Simulation summary

SevenNet-l3i5 (machine-learned potential) predicts that a zinc-on-gallium substitution (ZnGa) in Ga1 Mo3 Se3 [P6₃/m, no. 176] (1 out of 4) has a substitution energy of 0.52 eV. SevenNet-l3i5 (machine-learned potential) gives Au1 Nb1 [Cmme, no. 67] (remark: doubtful: it relaxed to a cell whose proportions differ from the given one's by over 8%) a volume of 18.1 Å³/atom. MACE-MPA-0+D3(BJ) (machine-learned potential) gives Mg3Zn3Se4O2 [R32] (remark: doubtful: the cell and its end members may not have kept one structure) an energy of mixing from MgZnO2 and MgZnSe2 in the P-6m2 structure of 299.5 meV/atom. HSE12s gives Ca1 H4 K1 Rb1 [I4mm, no. 107] a calculated smallest direct gap of 4.535 eV. DFT-HSE06 predicts that PtCu [I41/amd] has a calculated band gap of 0.00 eV. HSE06+D3(BJ) predicts that a two-dimensional crystal of Mo5 S3 Se7 [Cm, no. 8] (layer count 2) has a calculated band gap of 1.65 eV. r²SCAN+D3(BJ) predicts that Se1 Te3 Zr2 [P3̄m1, no. 164] has a density of states within about 0.4 eV of the Fermi level of 0.217 states/eV per atom. PET-MAD-S 1.6 (machine-learned potential) predicts that Ga substituting for Cu in CuAlTe2 [I-42d] (1 in 10) has a substitution energy of 1.02 eV. DFT-r2SCAN predicts that Co1 Cu4 Hf4 Ir3 Sc4 [P4̄3m, no. 215] has a density of states within about 0.4 eV of the Fermi level of 0.628 states/eV per atom. DFT-r2SCAN predicts that Ni3In4 [C2/m] has a lattice constant a of 12.31 Å, a lattice constant b of 4.143 Å, a lattice constant c of 5.172 Å, a density of 8.430 g/cm³, a mean distance to the nearest neighbour of 2.593 Å and a β of the conventional cell of 108.4 °. PBEsol+DMFT gives a film with its surfaces parallel to the (100) planes of Ge2 La1 Pd1 Si1 (thickness ≈ 11 Å, indices referred to the ordered cell) a largest lasting moment of a d shell in the paramagnet of 0.012 μB, a largest instantaneous moment of a d shell of 0.782 μB and a mass enhancement of the quasiparticles of 1.004. DFT-r2SCAN gives C1 Sb2 Sc2 Y2 [I4/mmm, no. 139] a density of states within about 0.2 eV of the Fermi level of 0.904 states/eV per atom. DFT-r2SCAN gives a lead-on-indium substitution (PbIn) (site 1 of 2) in In3 Ni1 Sc4 [P4/mmm, no. 123] (1 out of 12) a density of states within about 0.4 eV of the Fermi level of 0.517 states/eV per atom, a spin polarisation near the Fermi level of 20.54 % and a largest spin moment on one atom of 0.500 μB. DFT-PBEsol predicts that neutral oxygen in an interstitial position (Oᵢ) in Au1 Ga4 La2 Rh3 [P4̄m2, no. 115] (30-atom supercell, referenced to the pure elements) has a defect formation energy of -2.84 eV. MS-B86bl predicts that Ba2ThCu2Se5 [C2/m] has a mean electron mass of 0.55 m_e. r²SCAN+D3(BJ) predicts that a sheet of Pt4S2Se3Te3 [Cm] (1 layer) has an energy of formation of -0.35 eV/atom. HISS gives the (11-20) surface of CdHg3S2Te2 [R3m] (6.6 Å film) an electron affinity of 4.10 eV. DFT-r2SCAN predicts that the (010) N1 Nb1 Ta1 surface [P2₁/m, no. 11] (4.6 Å thick layer) has a surface energy of 2.74 J/m2. DFT-HSE06 predicts that Al6 Co1 Cu2 Ru1 [P3m1, no. 156] (remark: doubtful: it includes the strain energy of another functional's geometry) has an energy of formation of -0.40 eV/atom. DFT-PBEsol gives a vanadium-on-hafnium substitution in Al1 Cu1 Hf1 Ir1 [F4̄3m, no. 216] (1 out of 8) a substitution energy of 0.89 eV. mBEEF gives the (100) surface of LaNiAs2 [P4/nmm] (9.9 Å film) (remark: doubtful: it includes the strain energy of another functional's geometry) a surface energy of 0.90 J/m2. PET-MAD-S 1.6 (machine-learned potential) predicts that Hg2 Po1 Te1 [P4/mmm, no. 123] has a shear modulus (Hill average) of 17.44 GPa, a Young's modulus (Hill average) of 46.84 GPa, an energy of mixing from HgPo and HgTe in the Fm-3m structure of 3.518 meV/atom, a Poisson's ratio (Hill average) of 0.343, a longitudinal speed of sound in a polycrystal of 2.644 km/s and a transverse speed of sound in a polycrystal of 1.293 km/s. DFT (LDA) gives the neutral nitrogen vacancy (VN) (site 3 of 4) in KCN₄HO₅ [Cc, no. 9] (24-atom supercell, referenced to the pure elements) (remark: doubtful: it includes the strain energy of another functional's geometry) a defect formation energy of 2.57 eV. PET-OMat-S (machine-learned potential) gives the (100) Fe1 Ga1 Nb1 Ni1 surface [I4̄m2, no. 119] (5.8 Å thick layer) a surface energy of 2.07 J/m2.